First-principles data

NiMo<sub>3</sub>Te<sub>4</sub> [#1] by r2SCAN+rVV10 → G 33 GPa, modulus of elasticity in tension 83 GPa
ZrSn<sub>2</sub>O<sub>4</sub> [#14] by r2SCAN+rVV10 → G 33 GPa, modulus of elasticity in tension 79 GPa